At the r²SCAN level, the La_Hf–v_O pair in m-HfO2 (O site with 3 Hf ligands, mean bond length 2.08 Å, net spin moment 0 μB when the charge is -1 and 1 μB when it is -2) (remark: one charge would lose its carrier to a band; such energies were too low in their lab check) shows a vertical photoionization energy (electron release from charge -2) of 0.70 eV.